{"compound": "TiN (100), bare", "system": "butanoic acid adsorbed, 1.16 nm² cell", "method": "r2SCAN+rVV10", "shortest O–Ti distance between the molecule and the surface (O in the molecule, Ti in the surface) [angstrom]": 2.18, "shortest H–N distance between the molecule and the surface (H in the molecule, N in the surface) [angstrom]": 1.58, "maximum O-H bond strain in the molecule on adsorption [%]": 9, "adsorbate net charge from Bader analysis [e]": -0.14}
{"compound": "clean C54-TiSi₂(001) surface", "system": "tricarbonyl(trimethylenemethane)ruthenium adsorbed on a full inhibitor layer of 3-hexyne (bound by hexyne → C6H9* + H*; 2.6 per nm²), less one molecule per cell,, 1.57 nm² cell", "method": "r2SCAN+rVV10", "remark": "the slab has a lower form", "shortest O–Ti distance between the molecule and the surface (O in the molecule, Ti in the surface) [angstrom]": 2.31, "precursor Ru height above the top non-hydrogen atom of the undisturbed layer [angstrom]": 0.8, "adsorbate net charge from Bader analysis [e]": -0.15}